Computed values

We ran HSE06 on r2SCAN geometries on a Ga atom (bonded to 4 O; 3.37 Å from the defect) at an O vacancy holding one H (charge +1; as H on metal; the missing O was bonded to 2 In and 2 Zn; nearest metals In at 2.0 Å, Zn at 2.2 Å, In at 2.2 Å, Zn at 2.3 Å and Ga at 3.4 Å) in amorphous InGaZnO4 of low density (5.24 g/cm³) (remark: such values missed their lab check; a learned potential made the glass) and found that its quadrupole coupling C_Q of ⁷¹Ga is 24.3 MHz.